Computed values

With PBE0-D3(BJ)/SMD//B3LYP-D4, we obtain for the process NH$_{2}$OH + Ta(O)(OH)$_{2}$(OTa(O)(OH)$_{2}$) → Ta(O)(OH)$_{2}$(ONH$_{2}$) + Ta(O)(OH)$_{3}$ in the aqueous phase (1 M in pure H2O, no dissociation, no explicit solvent waters) (remark: checked against only a few measurements) a free-energy change ΔG from reactants to products at 25 °C of -12.2 kJ mol⁻¹.
With harmonic transition-state theory on rev-vdW-DF2, we obtain for MoI$_{2}$* → MoI* + I* on Mo(110) already carrying 10.7 × 10¹⁴ N adatoms/cm² (lateral cell area: 1.12 nm²) (remark: this method missed its lab check on clean surfaces' barriers; the surface itself rearranges; the layer has a lower arrangement that the search missed; the barrier may be too high, as the path starts above the reactants' lowest state; the layer rearranges into a higher form than its reference, and a lower one may exist) a log10 of the rate constant of the forward reaction in s⁻¹ at 200 °C of -3.0, a log10 of the rate constant of the forward reaction in s⁻¹ at 300 °C of -0.3 and a log10 of the rate constant of the forward reaction in s⁻¹ at 400 °C of 1.5.
Calculations on an O atom (bonded to 2 In, 1 Ga and 1 Zn; 2.68 Å from the defect) at an O vacancy (charge 0; the missing O was bonded to 1 In, 1 Ga and 2 Zn; nearest metals Zn at 2.1 Å, Ga at 2.2 Å, In at 2.3 Å, Zn at 2.4 Å and Zn at 3.0 Å) in a-InGaZnO$_{4}$ (low density, 4.75 g/cc) with HSE06 on r2SCAN geometries (remark: such values missed their lab check; a learned potential made the glass) yield a ¹⁷O NMR quadrupolar coupling parameter C_Q of 3.73 MHz.
With r2SCAN+rVV10//rev-vdW-DF2, we obtain for the (112) surface plane of VAl$_{3}$ [I4/mmm] (axes: 3.8 × 3.8 × 8.3 Å) (remark: not checked against measurements) a surface formation energy of 1.79 J/m².